{"formula": "Si0.5Ge0.5(100)-(2×1), with one Cl on each dimer atom", "case": "etch step (*Si)GeCl3 + HCl(g) → *SiH + GeCl4(g) (HCl breaking the last Ge-Si back bond; once the site has reacted with 2 Cl2), one Ge at the site coordinated before the step to Cl at 2.17, 2.17 and 2.17 Å and Si at 2.52 Å, 1.22 nm² simulation cell", "xc": "RPBE//r2SCAN+rVV10", "remark": "r2SCAN+rVV10 missed its lab check on barriers; a barrierless path may exist; a higher saddle may lie on the way; includes the strain of a crowded layer; one random arrangement of the alloy; the saddle covers only a later part of the step", "Ea from the adsorbed state [eV]": -0.60, "saddle-point energy relative to the separated reactants [eV]": -0.55, "overall energy barrier, desorption included (largest energy rise from any state to any later state) [eV]": 0.04}
{"formula": "monoclinic HfO2", "case": "carbon replacing oxygen, charge -1, spin 1/2, on the O site with 4 Hf at a mean 2.20 Å, about C1 symmetry, nucleus: Hf with 6 O at 2.04 to 2.27 Å and 1 C at 2.27 Å, 2.27 Å from the atom with the most spin", "xc": "DD-PBE0 on HSE06 geometries", "remark": "this charge is never the stable one", "site spin magnetisation (Voronoi-cell integration) [electrons]": 0.092}
{"formula": "reaction H2* → 2 H* on Al/Sc-terminated Al3Sc(111) precovered with 10.3 H per nm²", "case": "slab cell with a surface area of 1.16 nm²", "xc": "r2SCAN+rVV10//rev-vdW-DF2", "remark": "not checked against measurements", "surface reaction energy ΔE, each adsorbate in its own cell [eV]": -0.07}
{"formula": "hydroxylated (0001) surface of α-Al2O3 at a bridging OH coverage of 15.3 nm⁻²", "case": "band of the Mo-O stretch of O bonded to Al and Mo (mixed with the bend of OH bonded to Mo; one mode per cell) at the reacting site after the step O-MoF5* + H2O → O-MoF4(OH)* + HF (earlier: MoF6 binds at O-H and loses F as HF), 1.4 nm² per periodic cell", "xc": "r2SCAN+rVV10", "remark": "such values missed their lab check in r2SCAN+rVV10; the product may have lower forms", "harmonic vibrational frequency [1/cm]": 891, "vibrational wavenumber in the harmonic approximation with hydrogen exchanged for deuterium [1/cm]": 881}
{"formula": "Ru(0001), with a quarter layer of O in hcp hollows (2×2)", "case": "C atom (in C2H5; bonded to 3 H and C) of the adsorbed product of the step ZnEt2 → ZnEt* + Et*, coverage 0.99 per nm²", "xc": "PBEsol ΔSCF on r2SCAN+rVV10 geometries", "remark": "its lab check passed, but had no case like this; the product may have lower forms", "carbon 1s electron binding energy below the Fermi level after calibration against a single experimental peak [eV]": 284.32}
{"formula": "Si-terminated C54-TiSi2(111) with subsurface interstitial F", "case": "axes a < b < c, 1.5 F atoms/nm², most stable site up to 2.15 Å deep", "xc": "RPBE on rescaled rev-vdW-DF2 geometries", "remark": "the same calculation in rev-vdW-DF2 missed its lab check on pure metals; the clean surface is partly reconstructed", "energy of absorption per F atom from HF gas, releasing ½ H2 gas (negative for exothermic uptake) [eV]": 2.36, "E − E(F on surface) [eV]": 3.39}
{"formula": "gas-phase reaction Si(CH3)3(OC(CH3)(CHC(CH3)(O))) → Si(CH3)3(OC(CH3)(CHCO)) + CH3", "xc": "a collision-limit estimate on ωB97M(2)//PBE0-D3(BJ) with Lindemann falloff", "remark": "not checked against measurements", "log10 of the upper limit to the rate constant in s⁻¹ at 300 °C in 100 Pa of N2": -13.3}
{"formula": "isolated neutral Se–Rh diatomic system", "case": "energetically lowest electronic state obtained", "xc": "scalar-relativistic r2SCAN", "highest occupied one-electron energy level at an internuclear separation of 0.7 Å [eV]": -4.99, "highest occupied one-electron energy level at an internuclear separation of 0.8 Å [eV]": -5.48, "highest occupied one-electron energy level at an internuclear separation of 0.9 Å [eV]": -5.30, "highest occupied one-electron energy level at an internuclear separation of 1 Å [eV]": -4.66, "highest occupied one-electron energy level at an internuclear separation of 1.1 Å [eV]": -5.06, "highest occupied one-electron energy level at an internuclear separation of 1.2 Å [eV]": -4.95}
{"formula": "gaseous TiClBr3", "case": "name: tribromochlorotitanium", "xc": "r2SCAN-D4//ωB97X-D3(BJ)", "IP_vert [eV]": 10.27}
{"formula": "single Zn adatom on clean GaN(10-10)", "xc": "DFT (PBEsol)", "remark": "the same calculation in r2SCAN+rVV10 missed its lab check on metal adatoms", "adatom adsorption energy E_ads (gas-phase atom as zero, negative if bound) [eV]": -1.026}
{"formula": "amorphous-phase InGaZnO4", "case": "O atom (bonded to 1 Ga and 2 Zn; 2.86 Å from the defect) at an O vacancy holding one H (charge -1; as H on metal; the missing O was bonded to 1 In, 1 Ga and 1 Zn; nearest metals Ga at 1.4 Å, In at 1.7 Å, Zn at 2.2 Å, Zn at 3.3 Å and In at 3.5 Å)", "xc": "r2SCAN meta-GGA", "remark": "such values missed their lab check; a learned potential made the glass; metals trap two of the electrons, and in HSE06 such forms are almost never as stable as charge +1", "C_Q(¹⁷O) [MHz]": 5.69, "asymmetry parameter η of the electric field gradient tensor": 0.67}
{"formula": "amorphous multicomponent oxide with In, Ga and Zn cations in a mole ratio of 2:2:1", "case": "Zn atom (bonded to 4 O; 3.82 Å from the defect) at interstitial H (charge -1; as H on metal; nearest metals Zn at 1.9 Å, In at 1.9 Å, In at 2.1 Å, In at 3.2 Å and In at 3.3 Å)", "xc": "LAK on r2SCAN geometries", "remark": "such values missed their lab check; a learned potential made the glass; usually not the lowest form at this charge", "⁶⁷Zn quadrupolar coupling constant C_Q [MHz]": -6.2}
{"formula": "rutile GeO2", "case": "copper replacing germanium, charge -1, spin 1, about D2h symmetry, nucleus: O with 2 Ge at 1.84 to 1.86 Å and 1 Cu at 1.94 Å, 1.94 Å from the atom with the most spin, mean of 4 alike", "xc": "HSE06 hybrid DFT", "principal component of A(¹⁷O) with the smallest absolute value [MHz]": -20.8, "principal component of A(¹⁷O) with the second-largest magnitude [MHz]": -21.2, "¹⁷O HFC principal value Aii (greatest in magnitude) [MHz]": -58.3, "A_iso^core(¹⁷O) [MHz]": 9.51}
{"formula": "amorphous multicomponent oxide with In, Ga and Zn cations in a mole ratio of 10:1:1", "case": "O atom (neighbours Ga at 1.87 Å (which has 4 O), In at 2.09 Å (5 O), In at 2.10 Å (4 O); 2.35 Å from the defect) at an O vacancy (charge 0; the missing O was bonded to 3 In; nearest metals In at 1.7 Å, In at 2.1 Å, In at 2.1 Å, In at 3.1 Å and In at 3.6 Å)", "xc": "r2SCAN with half a core hole", "remark": "such values missed their lab check; a learned potential made the glass", "chemical shift of the O K absorption edge onset vs. the same atom with the defect absent [eV]": -0.66, "E_centroid(with defect) − E_centroid(without defect) for the same atom's O K-edge absorption [eV]": -0.10}
{"formula": "the gas-phase reaction AlH2I → AlI + H2", "xc": "ωB97M(2)//PBE0-D3(BJ)", "remark": "not checked against measurements", "reaction enthalpy ΔrH at T = 298 K [kJ/mol]": 62.8}
{"formula": "a-GaZnO (Ga:Zn = 1:1)", "case": "Zn atom (neighbours O at 1.90, 1.95, 2.02 and 2.02 Å; nearest metal Ga at 2.81 Å; 2.21 Å from the defect) at an O vacancy (charge +2; the missing O was bonded to 1 Ga and 2 Zn; nearest metals Ga at 1.8 Å, Zn at 2.1 Å, Zn at 2.2 Å, Ga at 3.2 Å and Zn at 3.5 Å)", "xc": "r2SCAN meta-GGA", "remark": "not checked against measurements; a learned potential made the glass; without the cell's charged background, about 0.2 eV higher per unit of positive charge; with the core hole its sign may differ", "initial-state ΔBE(Zn 1s) vs. the Zn mean in the defect-free film [eV]": 0.11, "initial-state contribution to the Zn 1s binding energy shift, referenced to the same atom with no defect present [eV]": 0.71}
{"formula": "2H-MoTe2", "sg": "P63/mmc", "case": "Zr on Mo's site", "xc": "G₀W₀@r2SCAN + r2SCAN+rVV10 relaxation energies", "remark": "less sure for a partly filled d or f shell; not converged with the cell's size; not checked against measurements", "trap level Et − Ev (-1/-2) [eV]": 0.59}
{"formula": "amorphous SiO2 with 4.1 OH per nm²", "case": "reaction O-H* + Ru(cymene)(chd) → O-Ru(chd)(cymene·H)* (Ru(cymene)(chd) = (1,3-cyclohexadiene)(p-cymene)ruthenium), 1.45 nm² cell", "xc": "r2SCAN+rVV10", "remark": "this method missed its lab check on barriers; a lower path may exist; one patch of a glass that a learned potential made; the adsorbed and transition states count from slightly different forms of the surface; the reference surface relaxed to a lower form; the slab has a lower form", "activation barrier relative to the adsorbed state [eV]": 1.56}
{"formula": "La3Al", "sg": "Pm-3m", "case": "r2SCAN structure", "xc": "LAK + Boltzmann transport with a constant mean free path", "remark": "not checked against measurements; the lattice has imaginary phonons at 295 K in one or more functionals", "transverse Lorentz-force magnetoresistance Δρ/ρ (mean over three axes, B × MFP = 100 T nm) [%]": 1.6, "transverse Lorentz-force magnetoresistance Δρ/ρ (mean over three axes, B × MFP = 1000 T nm) [%]": 33, "longitudinal Lorentz-force magnetoresistance Δρ/ρ0 (three-axis mean, B × mean free path = 100 T nm) [%]": 1.0, "longitudinal Lorentz-force magnetoresistance Δρ/ρ0 (three-axis mean, B × mean free path = 1000 T nm) [%]": 18}
{"formula": "amorphous In-Ga-Zn oxide (In:Ga:Zn = 4:1:1)", "case": "H atom (neighbours In at 1.78 Å (which has 5 O); nearest O at 2.70 and 2.72 Å) at an O vacancy holding one H (charge 0; as H on metal; the missing O was bonded to 2 In, 1 Ga and 1 Zn; nearest metals Zn at 2.0 Å, In at 2.3 Å, In at 2.3 Å, Ga at 2.3 Å and Ga at 3.3 Å)", "xc": "HSE06 on r2SCAN geometries", "remark": "a learned potential made the glass; it may ionize in a larger cell; this form is never the stable one in HSE06", "integrated s spin density within the atom's PAW sphere [electrons]": 0.005}
{"formula": "SnLa", "sg": "Cmcm, no. 63", "case": "crystal structure from r2SCAN, cell edges c, a, b in order of increasing length", "xc": "r2SCAN with spin–orbit coupling", "specific Sharvin conductance, (111) plane [×10¹⁵ S/m²]": 0.378}
{"formula": "strontium-doped wurtzite ZnO (25% of cation sites)", "case": "zero external stress, random alloy modelled by one Zn36Sr12O48 SQS", "xc": "r2SCAN+rVV10", "volumetric mass density [g cm⁻³]": 5.407, "effective frequency of polar phonons polarised perpendicular to c [1/cm]": 338, "effective polar phonon frequency along c [1/cm]": 311}
{"formula": "antipolar orthorhombic ZrO2 (space group Pbca) with substitutional lanthanum at 6.25% of cation sites, charge-compensating vacancies at 1.56% of O sites and uncompensated vacancies at another 1.56% of O sites", "case": "zero external stress, random alloy modelled by one Zr30La2O62 SQS", "xc": "r2SCAN+rVV10", "mean Bader charge on La atoms [e]": 2.04, "mean Bader charge on Zr atoms [e]": 2.65, "mean Bader charge on O atoms [e]": -1.35}
{"formula": "c-In2O3", "case": "nitrogen replacing oxygen, charge 0, spin 1/2, about C1 symmetry, nucleus: In with 1 N at 2.13 Å and 5 O at 2.17 to 2.25 Å, 2.13 Å from the atom with the most spin", "xc": "PBEsol on HSE06 geometries", "remark": "the isotropic part lacks core polarization", "Fermi contact hyperfine parameter a of ¹¹⁵In [MHz]": -196, "¹¹⁵In anisotropic HF coupling A_aniso (A∥ = A_iso + 2A_aniso) [MHz]": -0.70}